Simulation summary

At the r2SCAN level, orthorhombic SnCu5Pt6 in Immm shows a cell volume per atom of 14.1 Å³ per atom.

According to r2SCAN+rVV10, rhombohedral Nb2ZrIn2S6 in R32 has a density of states at the Fermi level of 0.44 per eV per atom.

At the r2SCAN level, hexagonal SnAuLi in P6_3/mmc shows an Au–Sn nearest-neighbor distance of 2.72 Å and a shortest Li–Li distance of 3.01 Å.

According to r2SCAN shifted to the HSE06 gap, orthorhombic VFrTeO6 in Imma has a refractive index n along [100] at λ = 589 nm of 2.81, a nb(589 nm) of 2.36 and a refractive index along the c axis at 589 nm of 2.46.